When Al(OMe)3 adsorbed on α-cristobalite SiO2(101) with 4.9 single silanols per nm² (molecular adsorbate, areal density 0.61 nm⁻²) is calculated with rev-vdW-DF2//r²SCAN+rVV10 (remark: the same calculation in r2SCAN+rVV10 missed its lab check; counts from the monomer, though the vapour can be largely dimers), the adsorption energy, defined as E(adsorbate/surface) − E(surface) − E(free adsorbate) is -1.75 eV.
We ran rev-vdW-DF2//r²SCAN+rVV10 on Ti(NMe2)4 adsorbed on bare β-Ga2O3(010) (molecular adsorbate, areal density 0.73 nm⁻²) (remark: not checked against measurements; partly dissociated, with a bond stretched by over 18%; the surface is metastable, as it has a lower form; a bond of the surface opens) and found that its adsorption energy, defined as E(adsorbate/surface) − E(surface) − E(free adsorbate) is -4.35 eV.
When atomic O adsorbed on β-Si3N4(10-10) with 4.5 NH2 and 4.5 NH per nm² (coverage 0.76 per nm²) is calculated with rev-vdW-DF2//r²SCAN+rVV10 (remark: not checked against measurements; at best metastable, as a reacted form is lower in r2SCAN+rVV10; a bond of the surface opens), the adsorption energy, defined as E(adsorbate/surface) − E(surface) − E(free adsorbate) is -3.17 eV and the E_ads (vs. ½ O2) is -0.09 eV.
We ran RPBE//rev-vdW-DF2 on adsorbed MoCl5 on Mo(110) (remark: the same calculation in rev-vdW-DF2 missed its lab check; some starts fell apart, so it may be short-lived) and found that its energy of adsorption (negative = exothermic) is -4.09 eV and its E_form (ref. Mo(s), HCl(g), H2(g)) is -4.58 eV.
When TaCl5 on the hydroxylated (0001) face of alpha-phase Al2O3 bearing 15.3 bridging OH nm⁻² (molecular adsorbate, areal density 0.73 nm⁻²) is calculated with RPBE-D3//r²SCAN+rVV10 (remark: not checked against measurements; a bond of the surface opens), the adsorption energy, defined as E(adsorbate/surface) − E(surface) − E(free adsorbate) is -1.32 eV.
When AlCl3 adsorbed on Si(111), with one H on each top Si atom (coverage 0.87 per nm², intact) is calculated with RPBE-D3//r²SCAN+rVV10 (remark: not checked against measurements; counts from the monomer, though the vapour can be largely dimers), the adsorption energy, defined as E(adsorbate/surface) − E(surface) − E(free adsorbate) is -0.61 eV.
When O2 adsorbed on Ru(0001) precovered with 2.9 tmm per nm² (1.02 nm² cell, tmm: trimethylenemethane) is calculated with rev-vdW-DF2 (remark: this method missed its lab check on clean surfaces; an adsorbed state may be short-lived), the energy of adsorption (negative = exothermic) is -2.26 eV.
When CH4-adsorbed hydroxylated m-ZrO2 (-111) surface, 4.5 bridging OH groups/nm² (molecular adsorbate, areal density 0.75 nm⁻²) is calculated with r²SCAN+rVV10 (remark: not checked against measurements), the adsorption energy, defined as E(adsorbate/surface) − E(surface) − E(free adsorbate) is -0.28 eV.
When SiH3CH2CHCH2 adsorbate on Ni-terminated δ-Ni2Si(100) (lattice axes b < a < c) is calculated with optB88-vdW//rev-vdW-DF2 (remark: the same calculation in rev-vdW-DF2 missed its lab check), the energy of adsorption (negative = exothermic) is -2.61 eV and the ΔEf (vs. CH4(g), SiH4(g), H2(g)) is 0.39 eV.
When clean monoclinic WO3(001) substrate after SiCl4 adsorption (molecular adsorbate, areal density 0.92 nm⁻²) is calculated with HSE06-D3//r²SCAN+rVV10 (remark: not checked against measurements), the adsorption energy, defined as E(adsorbate/surface) − E(surface) − E(free adsorbate) is -0.67 eV.
When trifluoroacetylacetone (enol) adsorbed on bare cubic TaN(100), distorted (coverage 0.65 per nm², intact) is calculated with rev-vdW-DF2 (remark: the same calculation in r2SCAN+rVV10 missed its lab check; the thin slab distorts; the surface is metastable, as it has a lower form), the adsorption energy, defined as E(adsorbate/surface) − E(surface) − E(free adsorbate) is -3.50 eV.
When AlCl3 adsorbate on dimerized Si0.5Ge0.5(100), 2×1 reconstruction, every dimer atom carrying exactly one H (molecular adsorbate, areal density 0.82 nm⁻²) is calculated with rev-vdW-DF2//r²SCAN+rVV10 (remark: not checked against measurements; one random arrangement of the alloy; counts from the monomer, though the vapour can be largely dimers), the adsorption energy, defined as E(adsorbate/surface) − E(surface) − E(free adsorbate) is -0.77 eV.
We ran r²SCAN+rVV10 on HCl adsorbed on chlorinated rutile TiO2(110) with 2.6 terminal and 2.6 bridging Cl per nm² (molecular adsorbate, areal density 0.87 nm⁻²) (remark: not checked against measurements; depends on the slab's thickness) and found that its adsorption energy, defined as E(adsorbate/surface) − E(surface) − E(free adsorbate) is -0.68 eV.
We ran r²SCAN+rVV10//rev-vdW-DF2 on adsorbed CHCOH on Rh(111) (remark: the same calculation in rev-vdW-DF2 missed its lab check; the slab's lower magnetic state isn't used) and found that its energy of adsorption (negative = exothermic) is -3.82 eV and its ΔEf (vs. CH4(g), H2O(g), H2(g)) is 2.17 eV.
When ZnMe2 adsorbed on fluorinated monoclinic HfO2(-111), with 18.3 F per nm² (molecular adsorbate, areal density 0.76 nm⁻²) is calculated with rev-vdW-DF2//r²SCAN+rVV10 (remark: not checked against measurements; the surface is metastable, as it has a lower form), the adsorption energy, defined as E(adsorbate/surface) − E(surface) − E(free adsorbate) is -0.31 eV.
We ran RPBE//rev-vdW-DF2 on H2 adsorbed on Ir(111) precovered with 1.2 (MeCp) per nm² (1.61 nm² cell) (remark: the same calculation in rev-vdW-DF2 missed its lab check on clean surfaces) and found that its energy of adsorption (negative = exothermic) is 0.02 eV.
We ran HSE06-D3//r²SCAN+rVV10 on F2 on hydroxylated rutile SnO2 (110) with 4.7 on-top OH and 4.7 bridging OH groups per nm² (molecular adsorbate, areal density 0.78 nm⁻²) (remark: not checked against measurements; depends on the slab's thickness; at best metastable, as a reacted form is lower in r2SCAN+rVV10) and found that its adsorption energy, defined as E(adsorbate/surface) − E(surface) − E(free adsorbate) is 0.03 eV.
When AlH2(acac) adsorbed on Ni(111) (acac: acetylacetonate) is calculated with rev-vdW-DF2 (remark: this method missed its lab check; a bond is so stretched that an adsorbate may be little more than its pieces; a pose with a barely broken bond is lower; some starts fell apart, so it may be short-lived), the energy of adsorption (negative = exothermic) is -2.15 eV and the formation energy relative to Al(s), CH4(g), H2O(g) and H2(g) is 2.08 eV.
When CuF adsorbed on Cu(111) is calculated with optB88-vdW//rev-vdW-DF2 (remark: the same calculation in rev-vdW-DF2 missed its lab check), the energy of adsorption (negative = exothermic) is -2.44 eV and the E_form (ref. Cu(s), HF(g), H2(g)) is 0.48 eV.
We ran RPBE-D3//r²SCAN+rVV10 on CO2 adsorbate on hexagonal La2O3(0001) bearing 10.0 OH per nm² from hydroxylation (molecular adsorbate, areal density 0.83 nm⁻²) (remark: not checked against measurements; one of several forms of this termination; the surface is metastable, as it has a lower form; a bond of the surface opens) and found that its adsorption energy, defined as E(adsorbate/surface) − E(surface) − E(free adsorbate) is -0.82 eV.
We ran r²SCAN+rVV10//rev-vdW-DF2 on Co(EtCp)2 adsorbed on Al/Co-terminated CoAl(110) precovered with 1.9 CH3CH(CH2)CH3 per nm² (1.6 nm² surface supercell) (remark: the same calculation in rev-vdW-DF2 missed its lab check on clean surfaces; the energy of spin polarization is rev-vdW-DF2's; the program warned about an electronic state; the slab's lower magnetic state isn't used) and found that its energy of adsorption (negative = exothermic) is -1.44 eV and its adsorption energy difference from the bare surface (positive if weaker) is 0.36 eV.
We ran RPBE//rev-vdW-DF2 on cyclopentadiene adsorbed on Al/Rh-terminated RhAl(110) (remark: the same calculation in rev-vdW-DF2 missed its lab check) and found that its energy of adsorption (negative = exothermic) is -0.42 eV and its reaction energy of formation from gaseous CH4 and gaseous H2 is 6.08 eV.
We ran vdW-DF2 on benzaldehyde adsorbed on bare TiN(100) (molecular adsorbate, areal density 0.86 nm⁻²) (remark: the same calculation in r2SCAN+rVV10 missed its lab check) and found that its adsorption energy, defined as E(adsorbate/surface) − E(surface) − E(free adsorbate) is -1.45 eV.